Crystal; Symmetry; Method; Computed E_gap [eV]
rhombohedral Bi2LiO6Sb; R3, #146; HSE; 4.5